Calculated properties

crystal & symmetry & system & theory & result \\
\hline
Sc2Se3 & C2/m & Cl substituting for Se (site 1 of 2), 1 in 18 & r²SCAN & a 6.663 Å; b-axis lattice constant 11.52 Å; lattice constant c 6.659 Å; ⟨d⟩ from the doped site to its 4 NNs 2.765 Å; relative change in volume per atom -0.838 % \\
theta-Al2Cu & I4/mcm & Sb substituting for Al, 3.12% Sb & r²SCAN & a 6.006 Å; lattice constant c 4.860 Å; ⟨d⟩ from the doped site to its 15 NNs 3.002 Å; relative change in volume per atom 1.465 % \\
Fe4Al3Ge & P4/mmm & Ga substituting for Al (site 2 of 2), 1 in 12 & PBEsol & a 2.845 Å; lattice constant c 11.34 Å; ⟨d⟩ from the doped site to its 8 NNs 2.470 Å; relative change in volume per atom 0.051 % \\
CdCu2GeS2Te2 & C2 & - & r²SCAN & a 12.50 Å; b-axis lattice constant 5.834 Å; lattice constant c 5.841 Å \\
RbCsAs3 & Fmmm & potassium substituting for cesium (K_Cs), 1-in-6 replacement & r²SCAN & a 9.193 Å; b-axis lattice constant 10.26 Å; lattice constant c 15.98 Å; ⟨d⟩ from the doped site to its 8 NNs 3.753 Å; relative change in volume per atom -1.591 % \\
NbTi2Zr4N7 & R-3m & carbon substituting for nitrogen (C_N) (site 3 of 4), 14.3% C doping & r²SCAN & a 3.170 Å; lattice constant c 54.35 Å; ⟨d⟩ from the doped site to its 6 NNs 2.227 Å; relative change in volume per atom 1.137 % \\
In5CuNi6 & P-6m2 & cobalt substituting for nickel (Co_Ni), 1-in-18 replacement & r²SCAN & a 5.173 Å; lattice constant c 8.485 Å; ⟨d⟩ from the doped site to its 10 NNs 2.579 Å; relative change in volume per atom -0.064 % \\
Pd4La3 & R-3 & - & r²SCAN & a 14.02 Å; lattice constant c 5.803 Å \\
Cu2NpGe2 & I4/mmm & nickel substituting for copper (Ni_Cu), 1-in-10 replacement & PBEsol & a 3.997 Å; lattice constant c 10.16 Å; ⟨d⟩ from the doped site to its 4 NNs 2.348 Å; relative change in volume per atom -0.516 % \\
LiW31 & Fm-3m & - & r²SCAN & a 12.65 Å \\
Pd5Zr3 & P4/mmm & gold substituting for palladium (Au_Pd) (site 2 of 3), 1-in-20 replacement & r²SCAN & a 3.469 Å; lattice constant c 11.73 Å; ⟨d⟩ from the doped site to its 10 NNs 2.868 Å; relative change in volume per atom 0.439 % \\
FeW3B3 & Cmcm & - & r²SCAN & a 3.160 Å; b-axis lattice constant 8.450 Å; lattice constant c 10.74 Å \\